* InAlTe2 (I4/mcm): HSE06 calculated smallest direct gap 0.26 eV, calculated fundamental gap including spin–orbit effects 0.18 eV
* BiFeO3 (Pcca): HSE06 net magnetic moment μ 0.00 μ_B/atom; vs expt.: BiFeO3 (perovskite): saturation moment per atom = 0.01 μB (in a saturating field, 5 K, weak ferromagnetism of canted antiferromagnet, epitaxial film, SQUID magnetometry)
* AgLa2O6Sb (P21/c): HSE06 calculated VBM–CBM gap 3.51 eV
* B18Nb4Pt6Ti5 (P-6m2): r2SCAN E_f -0.75 eV/atom
* BaHfTeSe2 (Pnma): r2SCAN+rVV10 density 6.90 g/cm3, E_hull (compound itself excluded from the hull) 27 meV atom⁻¹, cohesion energy 5.12 eV/atom
* F7NbXe (P21/c): DD-RSH-CAM with spin-orbit coupling calculated DD-RSH-CAM Eg(min. direct) − Eg(fundamental) 0.00 eV
* BaCuGa (Pnma): r2SCAN calculated VBM–CBM gap 0.00 eV
* BaCu2S4Th (C2/m), elements: metals: r2SCAN lowest E_f (antisite pair) 3.01 eV
* AlGa2Ni5 (Cmmm): r2SCAN net magnetic moment μ 0.00 μ_B/atom
* AlGe2Hf3LaO18Sr5 (C2), (1 0 0) face, against: GaN: HSE06, as a correction to r2SCAN (remark: about 1.2 eV less on a face of like energy) ionization energy (HSE06) 7.43 eV, EA (HSE06) 1.05 eV
* Ge2HfO9Sr3 (P-3m1): r2SCAN shear modulus 120 GPa, Young's modulus E 295 GPa
* Ba2O6ReTl (R-3): r2SCAN net magnetic moment μ 0.00 μ_B/atom
* CaO4Sb2 (C2/m), N_{O}: the study of a defect (r2SCAN+rVV10, against HSE06's band edges, with one trapped carrier's self-interaction removed) formation energy of the defect with the Fermi level at mid-gap, under growth conditions that favour it 2.20 eV
* Au3GeSb3Tb3 (R3c), (21-31) face: r2SCAN surface energy per unit area 0.95 J/m²
* AcBa15LaO48Sn15 (R3): B3LYP net magnetic moment μ 0.00 μ_B/atom
* Ag4Al5Cu4Ni2 (I4/mmm): r2SCAN E_f -0.27 eV/atom